{"compound": "ordered InAs₀.₅Sb₀.₅", "space_group": "No. 156", "system": "+3% equibiaxial strain in (0001), other strain components zero", "method": "DFT (PBE)", "remark": "without LO-TO splitting", "highest zone-center phonon frequency [cm⁻¹]": 182}